First-principles data

| Compound | System | Theory | Remark | min. d(O–Ti), adsorbate O to surface Ti [angstrom] |
|---|---|---|---|---|
| SiMe3(OEt) adsorbed on TiN(111), with a full layer of O in the places of the next N | coverage 1.08 per nm², intact | rev-vdW-DF2 | an idealized termination; a bond of the surface opens | 2.01 |